Simulation summary

silylation channel of the gas-phase CoCl2 + SiH4 reaction leading to Co(SiH3)Cl + HCl; transition-state theory with Eckart tunneling on PW6B95-D3(BJ)//ωB97X-D3(BJ) (remark: not checked against measurements); log10 of the high-pressure-limit rate constant (cm³ molecule⁻¹ s⁻¹) at 100 °C: -29.0; log10 of the high-pressure-limit rate constant (cm³ molecule⁻¹ s⁻¹) at 200 °C: -25.2; log10 of the high-pressure-limit rate constant (cm³ molecule⁻¹ s⁻¹) at 300 °C: -22.6; log10 of the high-pressure-limit rate constant (cm³ molecule⁻¹ s⁻¹) at 400 °C: -20.8